Simulation summary

At the DFT (r2SCAN) level, AgBiZrS4 in Imma shows an electron m* (∥ b) of 0.37 mₑ, an effective mass of electrons along the crystallographic a axis of 0.43 mₑ and a c-axis electron effective mass of 1.2 mₑ.

According to DFT (r2SCAN), tetragonal In6Pt4Y in I-42m, No. 121 has a colour parameter L* of 79, a CIELAB red-green coordinate a* of -5, a CIELAB b* of -3 and a CIELAB chroma of 6.

At the DFT (r2SCAN) level, tetragonal In7PdBa2 in P-4m2, No. 115 shows a shortest In–In bond length of 2.82 Å, a shortest Pd–In distance of 2.82 Å and a shortest Ba–In distance of 3.74 Å.

According to r2SCAN+rVV10 shifted to the HSE06 gap, rhombohedral Ag2CaSrBr6 in R3, No. 146 has a n(E ⊥ c) at 589 nm of 1.93 and a real part of the refractive index for E ∥ c at 589 nm of 1.94.